{"compound": "V_O in a-In-Ga-Zn-O (In:Ga:Zn = 1:1:4)", "system": "N = 156 atoms, sample 3", "method": "DD-PBE0", "remark": "a learned potential made the glass; not checked against measurements", "transition level below conduction band (+2/0, between each charge's most stable site) [eV]": 0.39}
{"compound": "amorphous gallium zinc oxide (1:2 Ga:Zn) with one O replaced by N", "system": "at an O position whose bonds to Zn were 1.96, 1.97, 1.99 and 2.00 Å long before the defect was created", "method": "HSE", "remark": "a learned potential made the glass; not checked against measurements, and a related check on crystals missed; a single hole may be bound too weakly; one site in one model", "transition level below conduction band (+1/0) [eV]": 2.00, "transition level below conduction band (0/-1) [eV]": 1.01, "transition level above valence band (+1/0) [eV]": 0.92, "transition level above valence band (0/-1) [eV]": 1.91}
{"compound": "N on O's site in amorphous InGaZnO4", "system": "mean over sites", "method": "HISS", "remark": "a learned potential made the glass; not checked against measurements, and a related check on crystals missed; a single hole may be bound too weakly", "transition level below conduction band (+1/0) [eV]": 1.55, "transition level below conduction band (0/-1) [eV]": 1.11, "transition level above valence band (+1/0) [eV]": 1.84, "transition level above valence band (0/-1) [eV]": 2.29}
{"compound": "nitrogen substituting for oxygen in amorphous indium gallium zinc oxide (In:Ga:Zn = 1:2:1)", "system": "at an O site originally bonded to Ga at 1.84 Å, Zn at 1.88 Å, Ga at 1.88 Å", "method": "DD-PBE0", "remark": "a learned potential made the glass; not checked against measurements, and a related check on crystals missed; a single hole may be bound too weakly; one site in one model; may include the glass's own relaxation", "transition level below conduction band (+1/0) [eV]": 0.69, "transition level below conduction band (0/-1) [eV]": 1.24, "transition level above valence band (+1/0) [eV]": 3.25, "transition level above valence band (0/-1) [eV]": 2.70}